| Crystal | Symmetry | Case | Functional | Result |
|---|---|---|---|---|
| NaCaP | P-62m, No. 189 | - | r2SCAN meta-GGA | theoretical Eg 1.74 eV |
| SrPdO3 | C2/m | - | r2SCAN+D3(BJ)-ATM | total (electronic + ionic) dielectric constant 15.8 |
| A15 Mo3Ir | - | +2% uniaxial strain along [111] | HSE06 hybrid DFT | frequency of the lowest Γ-point optical mode (negative values denote imaginary frequencies) 67.47 cm^-1 |
| GaSnSe3 | P-31m, No. 162 | - | rVV10 | DOS within ~0.2 eV of EF 0.107 states/eV per atom |